Calculated properties

Compound & Space group & Theory & Mean atomic volume [A^3/atom] \\
\hline
AgGdMg2 & No. 139 & MACE-MPA-0 (machine-learned potential) & 22.6 \\